As2C2Te (space group P-3m1), selenium replacing tellurium, 1 out of 7
functional: DFT-LDA
remark: doubtful: it includes the strain energy of another functional's geometry
ΔE_sub: -0.32 eV

PdAu (space group P-6m2), (11-20) surface, 4.2 Å film
functional: PET-OMat-S (machine-learned potential)
surface energy σ: 1.25 J/m^2

O4TiV (space group I-4m2)
functional: MS2
net spin moment: 0.17 μ_B/atom

SnGeBi4Se8 (space group Cm)
functional: MACE-MPA-0+D3(BJ) (machine-learned potential)
remark: without LO-TO splitting
highest phonon wavenumber at q = 0 (without LO–TO splitting): 197 cm-1